Calculated properties

When F12 La1 Sb3 (Cm) is calculated with HSE06, the computed smallest direct gap is 6.54 eV. We ran HSE06 on F3 Sr1 Tl1 (P4/nmm) and found that its computed smallest direct gap is 5.12 eV and its density is 5.70 g/cm³.